V_O near the a-La2O3/a-SiO2 interface (6.0 Å deep in the a-SiO2 layer measured from interface 1, bonded to 2 Si) was studied in HISS (remark: one site in one model; shallow levels aren't counted), where its stable charge with the Fermi level at the VBM of amorphous La2O3 equals 2 e and its stable charge with the Fermi level at the CBM of amorphous La2O3 equals 0.00 e.